Within transition-state theory on ωB97M-V//r2SCAN+rVV10, the reaction SiHCl3(g) → SiHCl2* + Cl* (dissociative adsorption; SiHCl2 goes to the C atom and Cl to the Si atom) at an atom of a step's edge and a top atom bonded to it (bare Si and bare C) on otherwise hydrogen-covered (000-1) face of 4H-SiC with bilayer steps (A = 2.62 nm² per surface cell) (remark: r2SCAN+rVV10 missed its lab check on barriers) is found to have a common logarithm of the barrier-crossing frequency per free site, in s⁻¹, from the gas at 1 Torr and 1100 °C of 3.2, a common logarithm of the barrier-crossing frequency per free site, in s⁻¹, from the gas at 1 Torr and 1350 °C of 3.0 and a common logarithm of the barrier-crossing frequency per free site, in s⁻¹, from the gas at 1 Torr and 1600 °C of 2.8.
Within PBE0-D3(BJ)//ωB97X-D3(BJ), the gas-phase dissociative electron attachment e⁻ + Si(tBu)F3 → Si(tBu)F2⁻ + F (remark: not checked against measurements) is found to have a thermodynamic threshold (T = 0 K) of 5.14 eV.
Within RPBE ΔSCF on r2SCAN+rVV10 geometries, an F atom (bonded to N; one of 3 alike) of intact adsorbed NF3 on Ir(111), with a quarter layer of O in fcc hollows (2×2) (coverage 0.98 per nm²) (remark: not checked against measurements; at best metastable, as a reacted form is lower) is found to have a F 1s binding energy shift relative to F bonded to N in gas-phase NF3 (work function of the adsorbate-free surface added) of -3.35 eV.
Within r2SCAN, Mg-Zr co-doped wurtzite AlN with 16.7% Mg and 16.7% Zr on the cation sites ((0001) film, in-plane biaxial strain -1%, a single quasi-random Al32Mg8Zr8N48 configuration) (remark: not checked against measurements) is found to have a c-axis longitudinal speed of sound under open-circuit conditions of 8.90 km s⁻¹.
Within HSE06, S_Sb in gallium antimonide-I (each chemical potential set to the energy per atom of the pure element) (remark: an unsure finite-size correction; not checked against measurements) is found to have a midgap formation energy of 0.09 eV, a defect charge state q (EF at midgap) of 1 e and a defect formation energy at the valence band maximum (q = +1) of -0.34 eV.
Within HSE06, Zn_Si in sinoite (disilicon dinitride oxide) (charge +1, spin 3/2, about C1 symmetry, nucleus: N with 2 Si at 1.74 to 1.75 Å and 1 Zn at 1.92 Å, 3.02 Å from the atom with the most spin) (remark: not fully relaxed) is found to have a site-projected net spin of p character (PAW sphere) of 0.510 electrons.
a neutral Mo atom interacting with a neutral In atom in vacuum (lowest electronic state found, positive when In carries the partial positive charge) was studied in scalar-relativistic r2SCAN, where its electric dipole moment at an internuclear distance of 0.8 Å equals -4.49 D, its electric dipole moment at an internuclear distance of 0.9 Å equals -4.97 D, its electric dipole moment at an internuclear distance of 1 Å equals -5.45 D, its electric dipole moment at an internuclear distance of 1.1 Å equals -5.58 D, its electric dipole moment at an internuclear distance of 1.2 Å equals -5.07 D and its electric dipole moment at an internuclear distance of 1.3 Å equals -5.10 D.
gaseous SiF2Cl (name: chlorodifluorosilyl radical) was studied in ωB97X-D3(BJ), where its center–ligand internuclear distance R(Si–F) equals 1.590 angstrom, its R_Si–Cl equals 2.035 angstrom, its ∠Cl–Si–F equals 109 deg and its bond angle ∠(F–Si–F) equals 107 deg.
Within r2SCAN on HSE06 geometries, Zn on Si's site next to Zn on Si's site in diamond cubic Si (Fd-3m) (charge 0, spin 1, about D3d symmetry, nucleus: Si with 4 Si at 2.35 to 2.36 Å, 3.8 Å from the atom with the most spin, mean of 12 alike) (remark: the ground state is unsure; probably depends on the cell's size; the isotropic part lacks core polarization) is found to have an isotropic hyperfine constant a(²⁹Si) of -3.22 MHz and a ²⁹Si anisotropic HFCC A_aniso (A∥ = A_iso + 2A_aniso) of -1.36 MHz.
The reaction Ge-O + H2O → Ge-OH + H-O of one molecule with one Ge-O bond in GeO2 (amorphous) (product state for one 1.75 Å Ge–O bond chosen for a low-energy transition state, attacked Ge bonded to 4 O, leaving O bonded to 2 Ge with a bond angle of 126°) was studied in r2SCAN+rVV10 (remark: a learned potential made the glass), where its leaving-group distance d(Ge–O_lg) at the attacked Ge equals 2.39 angstrom, its r(Ge_attacked–O_molecule) equals 1.75 angstrom, its distance between the O of the molecule and the transferred H equals 2.47 angstrom and its distance d(O–H) between the leaving and transferred atoms equals 0.97 angstrom.
the gas-phase abstraction MoCl4 + H → MoCl3 + HCl was studied in CCSD(T)//ωB97X-D3(BJ) (remark: the same calculation in ωB97M-V missed its lab check on transition metals' reaction enthalpies), where its reaction enthalpy ΔHr (298 K) equals -107.9 kJ mol⁻¹.
an interstitial Tl impurity in hydrogenated silicon carbonitride dielectric (amorphous SiCN:H, [H] = 39 at.%) (q = +3 e, Fermi level in mid-gap, arithmetic mean over the global-minimum sites of the cells) was studied in DD-PBE0 on r2SCAN geometries (remark: not checked against measurements; the glass is a bond-switching model; this method may prefer other sites), where its solution energy with a gas-phase Tl atom as reference equals 3.64 eV.
A Zn atom (bonded to 4 O at 1.90 to 2.00 Å) in a-InGaZnO (In:Ga:Zn = 1:2:1) (pristine, quenched model 2) was studied in LAK on r2SCAN geometries (remark: such values missed their lab check; a learned potential made the glass), where its electric quadrupole interaction constant C_Q(⁶⁷Zn) equals -19.7 MHz.
Within r2SCAN + Boltzmann transport with a constant mean free path, Sr2Pb3 (#127) (r2SCAN-relaxed structure) (remark: this method missed its lab check) is found to have a Hall carrier concentration nH at 295 K (from the magnitude of the mean RH) of 1.47 ×10²² cm⁻³ and a Hall mobility per nm of mean free path at 295 K of 1.95 cm2/V·s.
Within RPBE at r2SCAN's lattice, the Hf_Si-O_i complex in α-quartz silicon dioxide (charge -1, C1 symmetry, atom: the defect's O, with 1 Si, 1 Hf and 1 O as neighbours) is found to have a highest local vibrational mode (LVM) frequency with only this atom allowed to move of 547 cm⁻¹.
Within HSE06-D3(BJ)//r2SCAN+rVV10, the reaction Li(hfac)* → Li vacancy + Li(hfac)(g) at a top Li atom (originally bonded to 5 F) on LiF(100) (1.18 nm² cell) (remark: not checked against measurements) is found to have an energy to desorb the etch product of 2.60 eV.